Computed values

According to ωB97M-V//ωB97X-D3(BJ), SiH2Cl2 + SiH3N(CH3)2 → SiHCl2N(CH3)2 + SiH4 (gas-phase ligand exchange) has an Eckart tunneling correction factor for the highest transition state at 100 °C of 1.1, an Eckart tunneling correction factor for the highest transition state at 200 °C of 1, an Eckart tunneling correction factor for the highest transition state at 300 °C of 1 and an Eckart tunneling correction factor for the highest transition state at 400 °C of 1. At the r2SCAN+rVV10 level, the etch step (*O)3Si(CH3) + HCl(g) → (*O)2SiCl(CH3) + *OH (HCl breaking the Si-O back bond) on α-cristobalite SiO2(101) with 4.9 single silanols per nm² (1.63 nm² cell) shows a highest occupied level of the slab relative to the vacuum level before reaction of -7.98 eV, a pre-reaction lowest unoccupied energy level of the slab with respect to vacuum of -1.35 eV and a change Δp in the outward component of the cell's electric dipole moment from the starting surface to the activated complex of -0.47 e Å. According to DD-r2SCAN, rhenium substituting for zirconium in monoclinic zirconium(IV) oxide (μ_tot(q = -1) = 2 μB, μ_tot(q = -2) = 1 μB, q = -2 in a metastable atomic configuration) (remark: one charge is never the lowest (negative U); a lower electronic state was found; such values missed their lab check) has a reorganisation energy λ for q = -1, starting at the q = -2 equilibrium geometry of 1.52 eV, a S_HR in charge state -1, from the geometry of charge state -2 of 52, an accepting-mode phonon energy ħΩ for charge state -1, along the -1/-2 configuration coordinate of 25 meV, a reorganisation energy λ for q = -2, starting at the q = -1 equilibrium geometry of 0.72 eV, a S_HR in charge state -2, from the geometry of charge state -1 of 28 and an accepting-mode phonon energy ħΩ for charge state -2, along the -1/-2 configuration coordinate of 18 meV. According to r2SCAN+rVV10, the etch step (*Si)(*SiH)2SiH + MeOH(g) → (*Si)(*SiH)2Si(OCH3) + H2(g) (MeOH replacing H) on Si(110), with one H on each top Si atom (1.25 nm² cell) (remark: its k-points omit Γ, so the gap may be too wide) has a highest occupied level of the slab relative to the vacuum level before reaction of -5.31 eV, a pre-reaction lowest unoccupied energy level of the slab with respect to vacuum of -3.23 eV and a slab HOMO energy vs. vacuum after reaction, with any gas-phase product removed of -5.06 eV. According to PW6B95-D3(BJ)//ωB97X-D3(BJ), the gas-phase oxygen transfer MoO2F2 + CO → MoOF2 + CO2 (remark: the same calculation in ωB97M-V missed its lab check on transition metals' reaction enthalpies) has a heat of reaction ΔH at 298 K of 54.1 kJ mol⁻¹. According to r2SCAN with HSE06 band edges, a platinum interstitial in ZnO (zinc monoxide) (remark: a lower state may be missing; an unsure finite-size correction) has a zero-phonon transition energy for electron capture by the q = +4 defect of 1.94 eV, a relaxation energy for electron capture in charge state +4 of 1.27 eV, an average phonon energy for electron capture in charge state +4 of 12 meV, a lower bound on the Huang–Rhys factor S for electron capture in charge state +4 of 102.6, a classical electron capture barrier for charge state +4 of 0.09 eV and a PL band width W(300 K) for electron capture by the +4 state of 0.61 eV. According to PBEsol ΔSCF on r2SCAN+rVV10 geometries, an N atom (bonded to H, C and N; donating an H bond to O) of intact adsorbed 1,2,4-triazole on Mo(110), with half a layer of O in threefold hollows (2×1) (coverage 0.89 per nm²) (remark: not checked against measurements) has a core-level N 1s binding-energy shift (relative to N bonded to H, C and N in gaseous triazole, after adding the adsorbate-free surface's work function) of -1.43 eV. According to HSE06 on r2SCAN+rVV10 geometries, vacancy-compensated Ca-doped Pca2₁ ZrO2, Ca on 3.12% of cation sites and vacancies on 1.56% of O sites ((001) film, equibiaxial strain -2%, one SQS realization (Zr31CaO63), lowest unconstrained path found for polarization switching in 32 f.u.) (remark: not checked against measurements) has an energy barrier for polarization reversal of 24.9 meV per formula unit.